r2SCAN+rVV10 predicts that a single Cu adatom on the Mo(110) surface alloy with 25 at.% Au in the outermost layer (remark: the added element's arrangement is assumed) has a distance to the nearest Mo atom (at the easiest hop's saddle) of 2.42 Å, a height above the clean surface's outermost atom (at the easiest hop's saddle) of 1.72 Å, a Bader charge (at the easiest hop's saddle) of -0.01 e and a magnitude of its Hirshfeld spin moment (at the easiest hop's saddle) of 0.00 μB.